Simulation summary

rev-vdW-DF2 predicts that solid Os(cod)(C7H7F) (C7H7F has SMILES Cc1ccc(F)cc1) (molecular crystal, space group P21/c, 4 formula units per primitive cell, hypothetical packing copied from the Ru analogue, an ordered model of a disordered crystal) (remark: this method missed its lab check on differences between like compounds; probably too high, as the crystal has no thermal expansion or disorder) has an entropy of sublimation at 298 K and 1 bar of 217 J/(mol K).
rev-vdW-DF2 gives solid Au(CNtBu)(CF3) (CF3 has SMILES F[C-](F)F) (molecular crystal, space group P21/c, 8 formula units per primitive cell, an ordered model of a disordered crystal) (remark: this method missed its lab check on differences between like compounds; probably too high, as the crystal has no thermal expansion or disorder; a very soft mode may overstate the entropy and pressure) an entropy of sublimation at 298 K and 1 bar of 198 J/(mol K).